When trigonal Ag1 Bi2 Na1 Rh2 (P-3m1) is calculated with r2SCAN+rVV10, the net magnetic moment μ is 0.00 Bohr magnetons per atom. When Ca2(CN2)F2 (P2/m) is calculated with HSE06, the calculated E_gap is 5.46 eV. When tetragonal Li2 Pt1 Si2 (I4_1/amd) is calculated with r2SCAN, the calculated E_gap is 0.00 eV. We ran r2SCAN on tetragonal O2 Zr1 (P4_2/nmc) and found that its DOS effective mass of electrons m_de is 0.99 m_e, its effective electron mass m_n* in the direction of lowest mass is 0.68 m_e, its electron effective mass in the heaviest direction is 2.35 m_e, its energy separation to the next conduction band at the CBM is 0.50 eV, its valence-band DOS effective mass is 8.01 m_e and its smallest principal effective mass of holes is 0.89 m_e. When orthorhombic Cl2 Te3 (C222_1) is calculated with HSE06, the calculated E_gap is 0.81 eV. Experimentally, Cl2 Te3 (P21/c) has an optical gap of 1.3 eV (powder, diffuse reflectance). We ran HSE06 on orthorhombic Cs1 F4 Se1 Ta1 (Ama2) and found that its calculated minimum direct energy gap is 2.44 eV. When orthorhombic K1 Na1 Se3 (Cmc2_1) is calculated with HSE06, the calculated minimum direct energy gap is 1.78 eV. We ran r2SCAN on trigonal Hf1 N2 Zn1 (P3m1) and found that its DOS effective mass of electrons m_de is 7.40 m_e, its effective electron mass m_n* in the direction of lowest mass is 0.75 m_e, its electron effective mass in the heaviest direction is 4.33 m_e, its energy separation to the next conduction band at the CBM is 2.07 eV, its valence-band DOS effective mass is 1.19 m_e and its smallest principal effective mass of holes is 0.44 m_e.